First-principles data

With r2SCAN, we obtain for Sb substituting for Si in the film (site 1, 2 Ti and 2 Si neighbors) of the amorphous Ti$_{0.50}$Si$_{0.50}$/Si contact (wide sample 9) a volume added by the dopant of 7.52 Å³, an energy left once the dopant is taken out of 0.00077 eV and a volume change left once the dopant is taken out, in size of 0.16 Å³.
With r2SCAN, we obtain for S substituting for Si in the film (site 1, 2 Ti and 2 Si neighbors) of the amorphous Ti$_{0.50}$Si$_{0.50}$/Si contact (wide sample 9) a volume added by the dopant of -1.23 Å³, an energy left once the dopant is taken out of 0.0019 eV and a volume change left once the dopant is taken out, in size of 0.95 Å³.
With r2SCAN, we obtain for the aluminum dopant replacing silicon at site 1 of atomic plane 3 (coordinated by 4 Si) at the interface between silicon and amorphous Ti$_{0.50}$Si$_{0.50}$, sample 2 a volume added by the dopant of 0.0293 Å³, an energy left once the dopant is taken out of 0.00039 eV and a volume change left once the dopant is taken out, in size of 0.11 Å³.
Calculations on As for Ge in plane 4 (site 6, with 2 Ge and 2 Si as neighbours) at a contact of amorphous Ti0.50(Si,Ge)0.50 on Si0.5Ge0.5, wide sample 6 with r2SCAN yield a volume added by the dopant of 2.79 Å³, an energy left once the dopant is taken out of 0.00068 eV and a volume change left once the dopant is taken out, in size of 0.26 Å³.
With r2SCAN, we obtain for the selenium dopant replacing silicon at site 1 of atomic plane 2 (coordinated by 4 Si) at the interface between silicon and amorphous Ti$_{0.50}$Si$_{0.50}$, sample 19 a volume added by the dopant of 12.1 Å³, an energy left once the dopant is taken out of 0.00013 eV and a volume change left once the dopant is taken out, in size of 0.064 Å³.